Calculated properties

TASK predicts that C14H8N2 [P21] (at 3 GPa) (remark: doubtful: this method may have relaxed the cell to another structure than the given one) has a directional harmonic mean hole mass ⟨1/mh*⟩⁻¹ of 1.790 m_e.

GGA-PBEsol predicts that Hg2CdMgSe4 [No. 2] ((010) plane strained biaxially by +2.4%) has a directional harmonic mean hole mass ⟨1/mh*⟩⁻¹ of 0.792 m_e, an E_strain of 3.425 meV per atom and a mean biaxial stress (tension positive) of 0.926 GPa.

r²SCAN gives TaKO3 [No. 62] (at p = 3 GPa) a directional harmonic mean hole mass ⟨1/mh*⟩⁻¹ of 2.300 m_e.

DFT-LDA gives GeHBr3 [No. 173] a directional harmonic mean hole mass ⟨1/mh*⟩⁻¹ of 2.107 m_e.

LAK predicts that α-GaAgO2 [No. 166] (-0.8% [0001] uniaxial strain) has a directional harmonic mean hole mass ⟨1/mh*⟩⁻¹ of 0.962 m_e, an E_strain of 0.919 meV per atom and a uniaxial stress (+ tensile, − compressive) of -2.633 GPa.

LAK gives GaIn3Ge4O14 [No. 166] a directional harmonic mean hole mass ⟨1/mh*⟩⁻¹ of 2.330 m_e.

r²SCAN+D3(BJ) gives Hf2Sn3S10 [P-3m1] a directional harmonic mean hole mass ⟨1/mh*⟩⁻¹ of 1.031 m_e.

DFT-LDA gives β-quartz SiO2 (uniaxially strained by +1.6% along [0001], zero transverse strain) (remark: doubtful) a directional harmonic mean hole mass ⟨1/mh*⟩⁻¹ of 2.532 m_e.

DFT-LDA predicts that TlLi2ICl2 [No. 121] has a directional harmonic mean hole mass ⟨1/mh*⟩⁻¹ of 1.047 m_e.

r²SCAN+rVV10 predicts that In2YRbBr6 [No. 146] (constrained to the RbYIn2Cl6 lattice) has a directional harmonic mean hole mass ⟨1/mh*⟩⁻¹ of 1.118 m_e.

r²SCAN gives LiNGeO [No. 148] a directional harmonic mean hole mass ⟨1/mh*⟩⁻¹ of 1.376 m_e.

GGA-PBEsol gives ScAg2NaCl6 [No. 146] (remark: doubtful) a directional harmonic mean hole mass ⟨1/mh*⟩⁻¹ of 2.166 m_e.

mBJ predicts that MgGa2GeN4 [Pmm2] (remark: doubtful) has a directional harmonic mean hole mass ⟨1/mh*⟩⁻¹ of 1.422 m_e.

r²SCAN+D3(BJ) predicts that Ga7InSe7S [No. 156] (at p = 1.5 GPa) has a directional harmonic mean hole mass ⟨1/mh*⟩⁻¹ of 0.293 m_e.

MS-B86bl gives chalcopyrite MgSiP2 (-3% [110] uniaxial strain) a directional harmonic mean hole mass ⟨1/mh*⟩⁻¹ of 0.417 m_e.

N12 gives Cd2Pb3S5 [No. 12] a directional harmonic mean hole mass ⟨1/mh*⟩⁻¹ of 0.325 m_e.

r²SCAN+D4 predicts that GaSCl [No. 38] ((001) plane strained biaxially by +1.5%) has a directional harmonic mean hole mass ⟨1/mh*⟩⁻¹ of 1.782 m_e, an E_strain of 2.381 meV per atom and a mean biaxial stress (tension positive) of 1.124 GPa.

DFT-LDA gives RuSrO3 [No. 11] a directional harmonic mean hole mass ⟨1/mh*⟩⁻¹ of 1.419 m_e.

rev-vdW-DF2 predicts that BaB2O3F2 [No. 157] (constrained to the PbB2O3F2 lattice) has a directional harmonic mean hole mass ⟨1/mh*⟩⁻¹ of 1.940 m_e.

HSE06+D3(BJ) gives C2As2F12N2Te4 [No. 14] (at p = 3 GPa) (remark: doubtful) a directional harmonic mean hole mass ⟨1/mh*⟩⁻¹ of 2.337 m_e.

r²SCAN predicts that Zr2HfSiC4 [No. 156] (remark: doubtful) has a directional harmonic mean hole mass ⟨1/mh*⟩⁻¹ of 1.167 m_e.

TASK gives Al4InAs4Sb [No. 119] ((001) plane strained biaxially by +1.6%) a directional harmonic mean hole mass ⟨1/mh*⟩⁻¹ of 0.272 m_e.

GGA-PBEsol gives Cs3SbO4 [No. 44] (remark: doubtful) a directional harmonic mean hole mass ⟨1/mh*⟩⁻¹ of 3.556 m_e.

r²SCAN+D3(BJ) predicts that CO [No. 62] (remark: doubtful) has a directional harmonic mean hole mass ⟨1/mh*⟩⁻¹ of 4.811 m_e.